| Compound | Space group | Method | Remark | Result |
|---|---|---|---|---|
| Nb3W | P4/mmm | PBEsol | - | mean atomic volume 16.9 A^3/atom |
| ordered Li3Ta0.5Nb0.5O4 | P-1 | RPA@r2SCAN | doubtful: it includes the strain energy of another functional's geometry | formation energy from the elements -2.59 eV atom⁻¹ |